First-principles data

Compound & Symmetry & System & Functional & Remark & Result \\
\hline
CaZnGa3 & I-4m2 & neutral Ga vacancy (5-fold site), 25-atom cell, from the pure elements & DFT-HSE06 & doubtful: it includes the strain energy of another functional's geometry & ΔEf 1.17 eV \\
ordered Mg0.5Hg0.25Zn0.25S(100) slab & I-42m, #121 & 14.2 Å thick & PET-OMat-S+D3(BJ) (machine-learned potential) & - & surface energy per unit area 1.07 J m-2 \\
CaOCl & C2/m, #12 & - & rVV10 & - & computed direct gap Eg,dir 2.851 eV \\
Ta3WIr4 & Pmmm, #47 & iridium-site gold (AuIr) (next to 4 Ir, 6 Ta and 2 W), substitution level 1/16 & DFT-r2SCAN & - & electronic DOS in a window of about ±0.4 eV centered on the Fermi energy 0.578 states/eV per atom \\
Ba6SbAsCl2Br4 & I4/mmm & - & DFT-r2SCAN & - & me* 0.41 m_0 \\
IrCoNi2Al4(100) slab & I4mm, #107 & 8.0 Å thick & DFT-r2SCAN & - & ⟨dNN⟩ 2.443 Å; geometric slab thickness excluding atomic radii 6.296 Å; shortest nearest-neighbor distance 2.370 Å \\
Ru3Co2Ni(11-20) slab & P3m1, #156 & 7.9 Å thick & DFT-r2SCAN & - & net magnetization 0.97 μ_B/atom \\
RhPt4 & - & (110)-oriented film, ~9 Å thick ({210} of the parent cubic lattice) & DFT-PBEsol & - & a 3.887 Å; b-axis lattice constant 8.700 Å; ⟨dNN⟩ 2.654 Å; thickness d from the bottommost to the topmost atom 7.463 Å \\
Cs2ZnSnTe4 & I-42m & (100) surface, 18.0 Å film & DFT (LDA) & - & ionisation energy 5.33 eV \\
La2PtNi4Sb3 & C222 & As substituting for Sb (5-fold site), 1 in 9 & DFT-r2SCAN & - & substitution energy E_sub -0.63 eV \\
WRh3 & P6_3/mmc, #194 & - & PBEsol+DMFT & - & largest local d moment surviving at long times in the paramagnet 0.078 Bohr magnetons; largest instantaneous d-shell magnetic moment 1.278 Bohr magnetons \\
Cu2Ni4Pd & Cm & - & DFT-r2SCAN & - & crystal density 9.675 g/cc; ⟨dNN⟩ 2.466 Å; a 8.040 Å; b-axis lattice constant 3.590 Å; unit cell dimension c 5.622 Å; angle between the a and c axes of the conventional cell 97.90 degrees \\
La3B2N4 & - & (100) film, about 7 Å thick, with Y for the outermost La & DFT-HSE06 & - & vacuum work function 3.13 eV \\
PbFCl-type GdOCl & - & chlorine-site sulfur (SCl), substitution level 1/8 & DFT-PBEsol & - & substitution energy E_sub 2.94 eV \\
ordered In0.125Ga0.625Al0.25N & P-42m, #111 & - & HSEsol & - & computed maximum gap around the Fermi energy 3.032 eV; computed energy gap between occupied and unoccupied states 3.032 eV \\
HfS3 & P2_1/m, #11 & - & GLLB-SC & - & harmonic average of the effective mass of holes over crystal directions 0.733 m_0 \\